* Ni5Ca [P6/mmm]: r2SCAN meta-GGA colour CIELAB (L*) 82, colour CIELAB (a*) -1, colour CIELAB (b*) 6, colour CIELAB (C*) 6
* NiWSi [Pnma]: r2SCAN meta-GGA colour CIELAB (L*) 76, colour CIELAB (a*) -2, colour CIELAB (b*) 0.00, colour CIELAB (C*) 2
* In6GaSn [P-1]: r2SCAN meta-GGA colour CIELAB (L*) 94, colour CIELAB (a*) 0.00, colour CIELAB (b*) -1, colour CIELAB (C*) 1
* Cu6YSi2 [P4/mmm]: r2SCAN meta-GGA colour CIELAB (L*) 78, colour CIELAB (a*) 6, colour CIELAB (b*) 8, colour CIELAB (C*) 10
* Ga2PdSrSi [Imm2]: r2SCAN meta-GGA colour CIELAB (L*) 76, colour CIELAB (a*) 0.00, colour CIELAB (b*) -3, colour CIELAB (C*) 3
* ZnMg11Ca [C2/m]: r2SCAN meta-GGA colour CIELAB (L*) 94, colour CIELAB (a*) 0.00, colour CIELAB (b*) 0.00, colour CIELAB (C*) 0.00
* Sn2Ni6Si [P-62m]: r2SCAN meta-GGA colour CIELAB (L*) 80, colour CIELAB (a*) 0.00, colour CIELAB (b*) 7, colour CIELAB (C*) 7
* In5Te [Cmmm]: r2SCAN meta-GGA colour CIELAB (L*) 91, colour CIELAB (a*) -1, colour CIELAB (b*) 1, colour CIELAB (C*) 1
* MgIrGa5 [P4/mmm]: r2SCAN meta-GGA colour CIELAB (L*) 84, colour CIELAB (a*) -3, colour CIELAB (b*) 4, colour CIELAB (C*) 5
* Ta2Hf2C3 [C2/m]: r2SCAN meta-GGA colour CIELAB (L*) 74, colour CIELAB (a*) -1, colour CIELAB (b*) 3, colour CIELAB (C*) 3
* IrRh2CoO8 [P2/m]: r2SCAN+U colour CIELAB (L*) 60, colour CIELAB (a*) -5, colour CIELAB (b*) -3, colour CIELAB (C*) 6
* La6SiSe2S3 [C2/m]: r2SCAN+rVV10 colour CIELAB (L*) 57, colour CIELAB (a*) 5, colour CIELAB (b*) 6, colour CIELAB (C*) 8
* AuRa4 [Pm-3m]: r2SCAN meta-GGA colour CIELAB (L*) 82, colour CIELAB (a*) -2, colour CIELAB (b*) -2, colour CIELAB (C*) 3
* ScV6Ge6 [P6/mmm]: r2SCAN meta-GGA colour CIELAB (L*) 74, colour CIELAB (a*) 2, colour CIELAB (b*) 3, colour CIELAB (C*) 3
* Zn3Pd2Ce [P6/mmm]: r2SCAN meta-GGA colour CIELAB (L*) 80, colour CIELAB (a*) 2, colour CIELAB (b*) 14, colour CIELAB (C*) 14
* LaScAu2Ga2 [P-3m1]: r2SCAN meta-GGA colour CIELAB (L*) 75, colour CIELAB (a*) 1, colour CIELAB (b*) -1, colour CIELAB (C*) 1
* Ru2La2Si [C2/c]: r2SCAN meta-GGA colour CIELAB (L*) 79, colour CIELAB (a*) -1, colour CIELAB (b*) 1, colour CIELAB (C*) 1
* Ir2NiY4 [R-3m]: r2SCAN meta-GGA colour CIELAB (L*) 75, colour CIELAB (a*) 1, colour CIELAB (b*) 10, colour CIELAB (C*) 11
* PtPdCo2 [Cmmm]: r2SCAN meta-GGA colour CIELAB (L*) 85, colour CIELAB (a*) -1, colour CIELAB (b*) 3, colour CIELAB (C*) 3
* InCdRh2 [Fm-3m]: r2SCAN meta-GGA colour CIELAB (L*) 79, colour CIELAB (a*) 2, colour CIELAB (b*) 4, colour CIELAB (C*) 5
* Pd2Nb5 [I4/mmm]: r2SCAN meta-GGA colour CIELAB (L*) 81, colour CIELAB (a*) 0.00, colour CIELAB (b*) 2, colour CIELAB (C*) 2
* AlZn3Ni2La2 [Cm]: r2SCAN meta-GGA colour CIELAB (L*) 80, colour CIELAB (a*) -1, colour CIELAB (b*) -1, colour CIELAB (C*) 2
* Zr [Ibam]: r2SCAN meta-GGA colour CIELAB (L*) 82, colour CIELAB (a*) 0.00, colour CIELAB (b*) 2, colour CIELAB (C*) 2
* CuPt2RhO6 [Cmmm]: r2SCAN+U colour CIELAB (L*) 63, colour CIELAB (a*) 1, colour CIELAB (b*) -8, colour CIELAB (C*) 8